Ge(100)-(2×1):H with one H per dimer atom, etch step (*Ge)2(*GeH)Ge(OH) + HF(g) → (*Ge)2GeF(OH) + *GeH2 (HF breaking the Ge-Ge dimer bond), periodic slab with a lateral area of 1.28 nm² | rev-vdW-DF2//r²SCAN+rVV10 (remark: not checked against measurements) | pre-reaction adsorption energy (negative = favorable) -0.64 eV | energy change on forming the product from the separated reactants -0.55 eV
(101) surface of α-cristobalite SiO2 with 4.9 Q³ silanols per nm², reaction O-H* + Al(NMe2)3 → O-Al(NMe2)2* + HNMe2 (first ligand exchange), periodic cell with a 1.63 nm² cross section | rev-vdW-DF2//r²SCAN+rVV10 (remark: not checked against measurements) | adsorption energy prior to reaction (negative values indicate binding) -1.48 eV | E_rxn (non-interacting reactants to non-interacting products) -1.29 eV | reaction energy from separated reactants to separated products at the most favorable site found -2.00 eV | ΔE (separated reactants → adsorbed products, before desorption) -3.04 eV | desorption energy of the gaseous byproduct 1.75 eV
Si(100)-(2×1):Cl with one Cl per dimer atom, etch step Cl2(g) → Cl (on a further Si) + Cl (on a further Si and its neighbour Si), with the surface's Si-Si parted (the first reaction of Cl2 near the C-Si dimer bond of (*Si)2(*SiCl)CCl; C in place of the reacting Si atom), periodic slab with a lateral area of 1.18 nm² | r²SCAN+rVV10 (remark: not checked against measurements) | pre-reaction adsorption energy (negative = favorable) -0.19 eV | energy change on forming the product from the separated reactants -1.44 eV
β-Si3N4(0001) with 6.0 NH2 and 6.0 NH per nm², reaction N-H* + TiCp(NMe2)3 → N-Ti(C5H5)(NMe2)2* + HNMe2 (first ligand exchange), 1.50 nm² cell | r²SCAN+rVV10 (remark: not checked against measurements) | adsorption energy prior to reaction (negative values indicate binding) -0.83 eV | E_rxn (non-interacting reactants to non-interacting products) 0.04 eV | reaction energy from separated reactants to separated products at the most favorable site found -0.34 eV | ΔE (separated reactants → adsorbed products, before desorption) 0.63 eV